Relaxed structures from a DFT study of K on Zr's site in HfZrO4 (P21)

They can include metastable forms and reference structures, such as a clean host or a free molecule. Learned potentials proposed many of the starting structures, and made any amorphous part.

A periodic cell (Hf16KO64Zr15, charge -3), relaxed in DD-RSH-CAM with forces of up to 0.11 eV/Å left:
96
Lattice="-0.0046 0 10.5321 10.0993 0 5.2652 -0.0023 10.1551 5.266" pbc="T T T"
O 2.201 0.312 1.867
K 1.234 2.505 2.533
O 3.13 3.409 3.461
O 0.176 6.375 3.811
O 5.224 1.286 3.862
O 0.012 1.136 4.03
O 2.83 0.768 4.537
O 7.854 0.752 4.519
O 2.849 5.842 4.55
Hf 3.896 2.563 5.083
Hf 1.136 0.032 5.429
Hf 6.223 0.002 5.442
Hf 1.175 5.066 5.431
O 2.123 8.193 5.902
O 7.218 3.235 5.988
O 2.179 3.271 5.959
O 9.791 1.131 6.393
O 4.881 6.34 6.449
O 4.864 1.256 6.477
O 4.884 3.814 6.687
O 2.166 0.732 7.176
O 7.207 0.713 7.191
O 2.179 5.778 7.192
O 7.25 5.817 7.191
Zr 6.23 2.514 7.732
Zr 1.198 7.61 7.72
Zr 6.24 7.604 7.737
Zr 1.188 2.546 7.755
Zr 3.841 0.015 8.065
Zr 8.928 0.007 8.065
Zr 8.948 5.039 8.052
Zr 3.86 5.078 8.06
Zr 3.845 10.128 8.085
O 2.921 3.254 8.54
O 7.881 3.266 8.608
O 2.896 8.286 8.605
O 7.896 8.369 8.61
O 0.158 1.282 9.119
O 5.186 1.267 9.098
O 0.149 6.339 9.08
O 5.217 6.346 9.081
O 0.237 3.802 9.304
O 5.236 3.823 9.342
O 0.197 8.837 9.324
O 5.22 8.88 9.357
O 10.084 3.928 9.484
O 2.806 0.787 9.812
O 7.773 0.771 9.794
O 2.839 5.866 9.776
O 7.868 5.874 9.804
Hf 8.906 2.513 10.378
Hf 3.873 2.557 10.358
Hf 3.851 7.598 10.363
Hf 8.916 7.6 10.356
Hf 1.177 5.069 10.714
Hf 6.246 5.075 10.704
O 2.354 3.492 11.117
O 2.197 8.394 11.233
O 7.247 8.371 11.244
O 7.272 3.317 11.28
O 4.844 1.285 11.746
O 9.914 6.318 11.708
O 4.919 6.368 11.686
O 9.89 1.298 11.803
O 4.952 3.83 11.976
O 9.959 3.807 12.013
O 9.903 8.819 11.968
O 4.873 8.888 11.981
O 7.214 0.74 12.442
O 2.211 5.893 12.435
O 7.259 5.835 12.455
Zr 6.246 2.555 13.038
Zr 1.169 7.65 12.98
Zr 6.234 7.623 12.996
Zr 3.861 5.067 13.334
Zr 8.935 5.059 13.321
Zr 8.897 0.035 13.351
O 7.963 3.264 13.886
O 2.849 8.386 13.879
O 7.897 8.358 13.889
O 5.217 6.369 14.36
O 5.398 3.821 14.611
O 0.137 8.896 14.588
O 5.202 8.899 14.608
O 7.906 5.829 15.087
Hf 3.854 7.591 15.616
Hf 8.921 7.611 15.618
Hf 8.956 2.548 15.665
Hf 6.258 5.062 15.983
Hf 1.145 10.119 15.99
Hf 6.185 10.153 15.977
O 7.238 8.36 16.509
O 9.745 3.948 17.041
O 9.95 6.429 16.996
O 4.863 8.864 17.232
O 9.909 8.932 17.212

A periodic cell (Hf16KO64Zr15, charge -2, net moment 1 μB), relaxed in DD-RSH-CAM:
96
Lattice="-0.0046 0 10.5321 10.0993 0 5.2652 -0.0023 10.1551 5.266" pbc="T T T"
O 2.211 0.324 1.872
K 1.284 2.537 2.574
O 0.183 6.385 3.82
O 5.246 1.269 3.895
O 0.029 1.154 4.033
O 7.876 0.745 4.527
O 2.866 5.788 4.51
O 2.836 0.759 4.551
Hf 3.897 2.479 5.208
Hf 1.128 0.031 5.43
Hf 1.167 5.093 5.431
O 2.171 3.266 5.897
O 2.12 8.184 5.899
O 7.185 3.233 5.97
O 9.814 1.161 6.412
O 4.875 6.323 6.444
O 4.875 1.231 6.503
O 4.879 3.788 6.716
O 2.182 0.749 7.166
O 7.222 0.719 7.187
O 2.179 5.778 7.183
O 7.235 5.802 7.173
Zr 1.19 7.615 7.724
Zr 6.241 7.6 7.734
Zr 1.172 2.546 7.756
Zr 6.246 2.505 7.762
Zr 8.945 0.027 8.07
Zr 8.952 5.046 8.053
Zr 3.855 5.077 8.068
Zr 3.856 10.129 8.086
O 2.904 3.256 8.532
O 7.887 3.277 8.607
O 2.894 8.291 8.604
O 7.896 8.369 8.607
O 0.156 1.294 9.118
O 5.181 1.258 9.101
O 0.136 6.34 9.079
O 5.216 6.342 9.088
O 0.204 3.803 9.303
O 5.229 3.813 9.348
O 0.198 8.842 9.325
O 5.225 8.872 9.353
O 10.096 3.941 9.48
O 2.804 0.775 9.806
O 7.775 0.788 9.794
O 2.83 5.868 9.779
O 7.872 5.879 9.794
Hf 3.841 7.61 10.349
Hf 3.86 2.548 10.353
Hf 8.914 2.523 10.379
Hf 8.922 7.609 10.351
Hf 1.16 5.061 10.703
Hf 6.251 5.074 10.694
Hf 6.241 10.146 10.704
O 2.342 3.483 11.112
O 2.197 8.394 11.243
O 7.252 8.367 11.241
O 7.272 3.319 11.279
O 4.845 1.291 11.746
O 9.904 6.331 11.715
O 4.894 6.373 11.7
O 9.888 1.3 11.808
O 9.956 3.817 12.014
O 4.957 3.864 11.972
O 9.905 8.836 11.964
O 4.882 8.887 11.979
O 7.207 0.75 12.446
O 7.245 5.849 12.445
O 2.199 5.869 12.44
Zr 6.218 2.542 13.026
Zr 1.153 7.657 12.98
Zr 6.261 7.652 12.996
Zr 8.912 5.065 13.323
Zr 3.908 5.194 13.252
Zr 3.836 10.145 13.346
Zr 8.895 0.036 13.351
O 3.323 3.271 13.885
O 7.89 3.298 13.911
O 2.858 8.35 13.874
O 7.903 8.379 13.895
O 5.227 6.376 14.342
O 5.213 3.805 14.61
O 0.146 8.906 14.58
O 5.197 8.889 14.618
O 7.881 5.839 15.085
Hf 3.847 7.58 15.626
Hf 8.916 7.615 15.619
Hf 8.95 2.548 15.676
Hf 6.249 5.047 15.991
Hf 1.144 10.131 16.003
Hf 6.19 10.15 15.975
O 7.238 8.367 16.514
O 9.741 3.944 17.05
O 9.947 6.429 16.998
O 4.861 8.859 17.235
O 9.907 8.936 17.208

A periodic cell (Hf16KO64Zr15, charge +3), relaxed in r2SCAN with forces of up to 0.34 eV/Å left:
96
Lattice="-0.0046 0 10.5321 10.0993 0 5.2652 -0.0023 10.1551 5.266" pbc="T T T"
K 1.834 2.164 2.564
O 0.341 3.963 2.718
O 3.84 3.486 3.854
O 0.167 6.404 3.891
O 0.068 1.195 3.958
O 5.222 1.262 4.039
O 0.136 3.853 4.159
O 2.747 0.689 4.374
O 7.875 0.631 4.481
Hf 3.654 2.178 5.493
Hf 1.185 5.205 5.466
O 2.121 3.391 5.907
O 2.249 8.635 6.034
O 7.375 3.38 6.051
O 9.926 1.35 6.356
O 4.856 6.302 6.405
O 4.93 1.174 6.635
O 4.889 3.728 6.632
O 2.348 0.99 6.918
O 2.226 9.827 6.891
O 7.298 0.802 7.111
O 7.164 5.806 7.142
O 2.216 5.953 7.093
Zr 1.118 2.592 7.718
Zr 6.234 7.589 7.708
Zr 6.258 2.54 7.794
Zr 1.136 7.674 7.787
Zr 8.962 0.065 8.03
Zr 3.877 5.114 8.003
Zr 8.814 5.183 8.152
Zr 4.042 10.03 8.161
O 2.808 3.36 8.539
O 2.957 8.239 8.631
O 7.945 8.237 8.561
O 7.908 3.328 8.662
O 0.064 1.274 8.968
O 0.171 6.33 9.088
O 5.235 6.328 9.092
O 5.163 1.261 9.177
O 5.205 3.81 9.293
O 0.202 8.847 9.305
O 5.29 8.857 9.328
O 0.04 3.795 9.51
O 2.675 0.891 9.73
O 2.846 5.876 9.744
O 7.769 0.787 9.777
O 7.875 5.858 9.874
Hf 8.863 2.465 10.341
Hf 3.808 2.607 10.31
Hf 3.846 7.609 10.377
Hf 8.918 7.645 10.375
Hf 0.961 0.109 10.496
Hf 1.259 5.113 10.628
Hf 6.156 0.005 10.68
Hf 6.208 5.05 10.675
Hf 1.066 10.15 10.659
Hf 6.233 10.127 10.754
O 2.253 3.487 11.145
O 7.184 3.227 11.236
O 7.239 8.362 11.229
O 2.223 8.469 11.268
O 9.853 1.231 11.745
O 4.899 6.356 11.682
O 4.651 1.261 11.798
O 9.896 6.401 11.758
O 4.813 3.832 11.904
O 9.881 3.831 11.948
O 9.89 8.927 11.859
O 4.861 8.865 11.955
O 2.243 5.981 12.32
O 7.065 0.665 12.445
O 7.189 5.775 12.441
Zr 6.143 2.505 12.925
Zr 1.157 7.62 12.979
Zr 6.297 7.627 12.979
Zr 3.873 5.265 13.194
Zr 8.857 5.07 13.346
Zr 3.842 10.141 13.379
O 7.788 3.261 13.883
O 7.961 8.363 13.859
O 2.792 8.423 13.964
O 5.263 3.807 14.443
O 5.191 6.383 14.361
O 0.125 8.915 14.525
O 5.224 8.885 14.575
O 2.767 5.954 14.981
O 7.821 5.87 15.055
Hf 8.771 2.394 15.536
Hf 3.948 7.586 15.577
Hf 8.889 7.579 15.604
Hf 6.246 5.044 16.001
O 7.255 8.398 16.476
O 9.865 6.201 16.978
O 9.904 8.83 17.144
O 4.856 8.83 17.166
Zr 8.812 10.086 18.479
